Calculated properties

PBEsol ΔSCF on r2SCAN+rVV10 geometries predicts that a C atom (in C9H17HfN2; bonded to H, 2 C and Hf; one of 5 alike) of the adsorbed product of the step O-H* + HfCp(NMe2)3 → O-Hf(C5H5)(NMe2)2* + HNMe2 on α-cristobalite SiO₂(101) slab with single (Q3) silanols at a coverage of 4.9 nm⁻² (coverage = 0.61/nm2) (remark: its lab check passed, but had no case like this; the product may have lower forms) has a BE(C 1s) relative to E_vac of the surface prior to adsorption (single-line experimental calibration) of 290.28 eV.